Computed values

When a B-for-C substitution in 15R-SiC (on the 3a site, fractional coordinates 0, 0, 0.05) is calculated with r2SCAN with HSE06 band edges (remark: further charges may be stable), the trap level E_t − E_v (0/-) is 0.92 eV and the trap depth E_c − E_t (0/-) is 1.93 eV. As measured, SiC (15R, R3m) has a defect level above the valence band of 0.7 eV (for B, acceptor) and a defect level above the valence band of 0.39 eV (for B, acceptor, thermal ionisation).
When scheelite SrWO4 (I41/a) is calculated with r2SCAN, the ΔH_f is -2.89 eV per atom. As measured, it has a formation enthalpy of -1635 kJ/mol (298 K).
We ran DD-RSH-CAM on a Mn-for-Th substitution in tetragonal I1 N1 Th1 (P4/nmm, no. 129) and found that its trap level E_t − E_v (-/2-) is 2.31 eV and its trap depth E_c − E_t (-/2-) is 1.99 eV.
When rhombohedral H1 Se2 Ta1 (R3m, no. 160) is calculated with r2SCAN+rVV10, the E_exf is 21.2 meV Å⁻², the layer exfoliation energy (ΔE_exf) is 54 meV per atom and the IE (monolayer) is 6.46 eV.
When an isolated V solute atom in orthorhombic Ni1 Pd2 Te2 (Ibam, no. 72) is calculated with r2SCAN (remark: it replaces Pd), the ΔH_sol at saturation is 0.34 eV, the solute misfit volume is 0.9 Å³ per solute atom and the impurity moment μ_imp is 1.9 Bohr magnetons.
We ran r2SCAN with HSE06 band edges on a N-for-S substitution in rhombohedral ordered Cd0.8Zn0.2S (R3m, no. 160) (on the 3a site, fractional coordinates 0, 0, 0.65) and found that its trap level E_t − E_v (0/-) is 0.73 eV and its trap depth E_c − E_t (0/-) is 1.47 eV.
We ran r2SCAN on orthorhombic Ca1 Ga2 O4 (Pna21, no. 33) and found that its E_above_hull is 0.0 meV per atom, its cohesive energy is 5.19 eV per atom and its mass density is 4.44 g/cm3.
We ran r2SCAN on the (001) surface of CuInTiS4 (Imma) (ending in half a plane of Cu over Ti2S4) and found that its vacuum work function is 4.98 eV.
When monoclinic Gd2 O7 Si2 (P21/c, no. 14) is calculated with r2SCAN, the calculated E_g (direct) is 4.52 eV.
When a N-for-Se substitution in monoclinic Cu3 Ga1 In2 Se6 (C2, no. 5) (Wyckoff 4c, x = 0.23, y = 0.13, z = -0.0) is calculated with HSE06, the trap level E_t − E_v (0/-) is 0.04 eV and the trap depth E_c − E_t (0/-) is 0.91 eV.
We ran r2SCAN with HSE06 band edges on a Si-for-Al substitution in tetragonal Al1 Ba1 F1 O4 Sr2 (I4/mcm, no. 140) (growth conditions giving the lowest defect formation energy) (remark: further charges may be stable) and found that its formation energy with the Fermi level at midgap is -0.46 eV.
When Sn on In's site in C3H3InO6 (P63) is calculated with HSE06, the trap level E_t − E_v (+/-) is 3.85 eV and the trap depth E_c − E_t (+/-) is 2.96 eV.
When a (1 0 0)-oriented surface of orthorhombic Si4 Y3 (Cmcm, no. 63) (terminated by Si4 Y3 over Si4 Y3) is calculated with r2SCAN, the surface energy per unit area is 1.42 J/m^2.
When a Cl-for-O substitution in triclinic H1 O8 P2 Rb1 Zn2 (P-1, no. 2) (2i site, fractional coordinates 0.46, 0.73, 0.98, growth regime where this defect forms most readily) is calculated with r2SCAN with HSE06 band edges, the formation energy with the Fermi level at midgap is 2.00 eV.
We ran r2SCAN on an isolated Ga solute atom in tetragonal MoSi2 (remark: it replaces Si; with a chemical potential of -0.55 eV for the replaced atom) and found that its solution energy E_sol (elemental solute reference) is -0.03 eV.
When interstitial H in MgCd3S4 (P-43m) (in the growth that favours it most) is calculated with r2SCAN+rVV10 with HSE06 band edges, the formation energy in the +1 charge state with the Fermi level at the valence band maximum is 0.04 eV and the formation energy in the -1 charge state with the Fermi level at the valence band maximum is 4.29 eV.
We ran r2SCAN on a (1 0 0)-oriented surface of tetragonal As1 Ba1 F1 Mn1 (P4/nmm, no. 129) (terminated by As1 Ba1 F1 Mn1 over As1 Ba1 F1 Mn1, from the bulk band edges) and found that its ionization potential (IP) is 3.44 eV.
We ran HSE06 on a (0 1 0)-oriented surface of orthorhombic Ba2 In1 S5 Sc1 (Cmc21, no. 36) (terminated by S over InS, from the bulk band edges) and found that its ionization potential (IP) is 6.56 eV.
We ran r2SCAN on a (10-10)-oriented surface of hexagonal B6 Br1 Cs3 H12 Se4 (P63mc, no. 186) (terminated by 2 H over Se, B, half a plane of H, B2H2 and Se, from the bulk band edges) and found that its ionization potential (IP) is 6.75 eV.
We ran r2SCAN with HSE06 band edges on interstitial H in Sr2V2O7 (C2/m) and found that its number of unpaired electrons per defect of charge +1 is 0.00, its number of unpaired electrons per defect of charge 0 is 1 and its number of unpaired electrons per defect of charge -1 is 0.00.
When migration of the Mg_Ga–V_Ga pair in zinc blende GaAs (4- charge state) is calculated with HSE06 (remark: The guest and the vacancy have formal charges of one sign, so they may repel, and be kept together only by the definition; In r2SCAN a form with the empty site further from the guest, or the host further rearranged, lies up to 0.2 eV below the lowest compact form; The r2SCAN search in 216 sites also met a path whose top is at only about 1.8 eV; this method missed its lab check), the three-dimensional diffusion barrier is 2.11 eV.
When Co at an interstitial site in anatase TiO2 (I41/amd, no. 141) is calculated with r2SCAN with HSE06 band edges (remark: further charges may be stable), the zero-phonon line for hole capture in charge state +2 is 2.11 eV, the reorganisation energy λ for hole capture by a centre of charge +2 is 1.13 eV, the mean phonon energy E_ph for capture of a hole by the +2 charge state is 60 meV, the Huang–Rhys factor S (lower bound, hole capture, q = +2) is 18.9, the crossing-point barrier for nonradiative multiphonon hole capture by the center in charge state +2 is 0.21 eV and the luminescence band maximum for radiative capture of a hole by the defect with charge +2 is 0.98 eV.
When an In-for-Cd substitution in cubic ordered Cd0.75Zn0.25S (P-43m, no. 215) (growth conditions giving the lowest defect formation energy) is calculated with r2SCAN with HSE06 band edges, the formation energy with the Fermi level at midgap is -0.55 eV.
When a (0001)-oriented surface of rhombohedral Pr1 Te2 Tl1 (R-3m, no. 166) (terminated by half a plane of Tl over Te, from the bulk band edges) is calculated with HSE06 (remark: 4f levels left out), the ionization potential (IP) is 3.66 eV.
When orthorhombic La2 Te5 (Cmcm, no. 63) is calculated with r2SCAN+rVV10, the basal spacing of the crystal is 22.55 angstrom and the min. interlayer contact length is 4.34 angstrom.
When a (1 1 0)-oriented surface of cubic S4 Se4 Si1 V4 (F-43m, no. 216) (terminated by half a plane of Se2S2 over V, V2SiSe2S2, V and Se2S2) is calculated with r2SCAN, the azimuthally averaged tensile surface stress is 0.6 N/m.
We ran HSE06 on a (0001)-oriented surface of trigonal As2 Ca1 Cu2 Sr1 (P-3m1, no. 164) (terminated by half a plane of Sr over CuAs, from the bulk band edges) (remark: The ionisation energy lies outside the usual range, so it may be wrong) and found that its ionization potential (IP) is 1.67 eV.
We ran DD-RSH-CAM on a Se vacancy in orthorhombic As2 Se3 (Pnma, no. 62) (Wyckoff 4c, x = 0.21, y = 0.25, z = 0.31) (remark: further charges may be stable; The perfect crystal gains by a distortion that a defect or a carrier set off in another calculation, so it is probably unstable at 0 K, and these numbers are for the undistorted form; From another starting structure this defect rearranged the whole cell, so a lower form exists, its energies are upper limits, and its levels may be wrong) and found that its trap level E_t − E_v (2+/0) is 0.94 eV and its trap depth E_c − E_t (2+/0) is 0.27 eV.
When a (0 1 0)-oriented surface of triclinic Br1 F3 Rb1 Sb1 (P-1, no. 2) (terminated by F over Sb, from the bulk band edges) is calculated with r2SCAN, the ionization potential (IP) is 6.18 eV.
We ran r2SCAN+rVV10 with HSE06 band edges on a F-for-Te substitution in rhombohedral ordered ZnTe0.25Se0.75 (R3m, no. 160) (growth conditions giving the lowest defect formation energy) and found that its formation energy in the +1 charge state with the Fermi level at the valence band maximum is 0.20 eV, its formation energy in the 0 charge state with the Fermi level at the valence band maximum is 1.67 eV, its formation energy in the -1 charge state with the Fermi level at the valence band maximum is 2.13 eV and its formation energy in the -2 charge state with the Fermi level at the valence band maximum is 4.54 eV.
We ran HSE06 on N on O's site in Zn2SnO4 (Cmmm) (site 4g at 0.25 0 0) (remark: further charges may be stable) and found that its trap level E_t − E_v (0/-) is 1.08 eV and its trap depth E_c − E_t (0/-) is 1.40 eV.
When a N vacancy in monoclinic Al2 Ga1 N3 (Cc, no. 9) (on the 4a site, fractional coordinates 0.37, 0.41, 0.12) is calculated with r2SCAN with HSE06 band edges, the trap level E_t − E_v (0/-) is 4.07 eV and the trap depth E_c − E_t (0/-) is 0.49 eV.